- Y2O2(O2) [C2/m]: Boltzmann equation in r2SCAN off-diagonal share of the lattice thermal conductivity at 600 K from r2SCAN Boltzmann transport 4.30 %, lattice thermal conductivity anisotropy ratio κ_max/κ_min at 600 K (BTE, r2SCAN) 1.20, κ_lat along the lowest-conductivity axis (T = 600 K, BTE, r²SCAN) 7.13 W/(m·K), average frequency-normalised phonon linewidth at 600 K (Boltzmann transport, r2SCAN) 3.12 %, κl,avg at T = 600 K (r²SCAN) 8.03 W/(m·K)